Calculated properties

Cs2RbMg2Br7 (I4/mmm) by DFT-HSE06 → calculated least direct gap 4.82 eV, calculated band gap with spin-orbit coupling 4.41 eV